Calculations on the band of the O-H stretch of hydrogen-bonded OH bonded to two Al and Hf (one mode per cell) at the reacting site after the step O-H* + O-Hf(OH)3* → (O)2Hf(OH)2* + H2O (earlier: HfCl4 binds at O-H and loses Cl as HCl, then H2O replaces the grafted group's Cl with OH, releasing HCl (three times)) on hydroxylated α-Al2O3(0001), with 15.3 bridging OH per nm² (1.4 nm² cell) with DFT (PBEsol) (remark: not checked against measurements; the product may have lower forms) yield a surface-normal component of the infrared intensity per cell of 1.4 km/mol.

Calculations on the band of the Si-O stretch of OH bonded to Hf and Si (one mode per cell) at the reacting site after the step O-H* + HfCl4 → O-HfCl3* + HCl on hydroxylated α-quartz SiO2(0001) with 9.7 geminal Si–OH per nm² (cell area 1.4 nm²) with DFT (PBEsol) (remark: not checked against measurements; the product may have lower forms; less sure, as it couples to atoms that were held) yield a surface-normal component of the infrared intensity per cell of 46 km/mol.

With DFT (PBEsol), we obtain for the band of the bend of OH bonded to Hf and In (the higher in wavenumber of 2 such; one mode per cell) at the reacting site after the step O-H* + InMe3 → O-InMe2* + CH4 on hydroxylated monoclinic HfO2(-111), with 2.3 terminal OH and 2.3 bridging OH per nm² (1.3 nm² cell) (remark: not checked against measurements; another conformer than in r2SCAN+rVV10; noisy force constants; the product may have lower forms; rough, from few k-points) an IR intensity per cell summed over both in-plane directions of 120 km/mol.

Calculations on the band of the Ir-H stretch of IrH bonded to 9 Ir and Si (one mode per cell) at the reacting site before the step SiH3* → SiH2* + H* (earlier: SiH4 dissociates at its bond to H) on bare Ir(111) (1.0 nm² cell) with rev-vdW-DF2 (remark: not checked against measurements; one H had left the Si atom beforehand, which the equation doesn't show) yield a surface-normal component of the infrared intensity per cell of 0.2 km/mol.

With DFT (PBEsol), we obtain for the band of the rock of CH3 bonded to N (the 4th highest in wavenumber of 4 such; 5 modes per cell) at the reacting site after the step N-H* + Hf(NMe2)4 → N-Hf(NMe2)3* + HNMe2 on amorphous Si3N4 surface terminated with 4.3 NH2 and 4.3 NH groups per nm² (cell area 1.2 nm²) (remark: not checked against measurements; one small patch, and a learned potential made the glass; the product may have lower forms; rough, from few k-points) an IR intensity per cell summed over both in-plane directions of 510 km/mol.

Calculations on the band of the antisymmetric C-H stretch of CH2 bonded to C and Zn (mixed with the antisymmetric C-H stretch of CH3 bonded to C; one mode per cell) at the reacting site before the step ZnEt* → Zn* + Et* (earlier: ZnEt2 dissociates at its bond to Et) on clean Ru(0001) (cell area 1.0 nm²) with r2SCAN+rVV10 (remark: not checked against measurements) yield a surface-normal component of the infrared intensity per cell of 0.1 km/mol.

Calculations on the band of the umbrella of SnH3 bonded to Si (one mode per cell) at the reacting site after the step SnH4(g) → SnH3* + H* (at an adatom and the nearest rest atom (bare Si and bare Si)) on bare Si(111)-2×2 with adatoms (cell area 1.5 nm²) with r2SCAN+rVV10 (remark: not checked against measurements; the product may have lower forms) yield a surface-normal component of the infrared intensity per cell of 110 km/mol.

With DFT (PBEsol), we obtain for the band of the Ga-O stretch of O bonded to three Ga and Zn (mixed with the Zn-O stretch of O bonded to three Ga and Zn; one mode per cell) at the reacting site before the step O-GaMe2* + H2O → O-GaMe(OH)* + CH4 (earlier: GaMe3 binds at O-H and loses Me as CH4) on amorphous InGaZnO4 with 6.9 OH per nm² (1.2 nm² cell) (remark: not checked against measurements; one small patch, and a learned potential made the glass; noisy force constants; less sure, as it couples to atoms that were held) a surface-normal component of the infrared intensity per cell of 0.3 km/mol.

Calculations on the band of the N-C stretch of CH2 bonded to C and N (mixed with the rock of CH3 bonded to N; the higher in wavenumber of 2 such; one mode per cell) at the reacting site after the step Ge-H* + Hf(NEtMe)4 → Ge-Hf(NEtMe)3* + HNEtMe on Ge(100)-(2×1), with one H on each dimer atom (1.3 nm² cell) with DFT (PBEsol) (remark: not checked against measurements; the product may have lower forms; rough, from few k-points) yield an IR intensity per cell summed over both in-plane directions of 78 km/mol.

Calculations on the band of the symmetric N-C stretch of CH3 bonded to N (one mode per cell) at the reacting site after the step SiMe3(NMe2) → SiMe3* + NMe2* on bare GaAs(110) surface with no adsorbates (cell area 1.4 nm²) with rev-vdW-DF2 (remark: not checked against measurements; the product may have lower forms) yield a surface-normal component of the infrared intensity per cell of 17 km/mol.

Calculations on the band of the bend of CH bonded to two C and two Mo (mixed with the C-C stretch of C bonded to three C and Mo; one mode per cell) at the reacting site after the step Pt(MeCp)Me3 → Pt(MeCp)Me2* + Me* on clean Mo(110) (cell area 1.1 nm²) with DFT (PBEsol) (remark: not checked against measurements; other bonds also changed, which the equation doesn't show; the product may have lower forms) yield a surface-normal component of the infrared intensity per cell of 1.0 km/mol.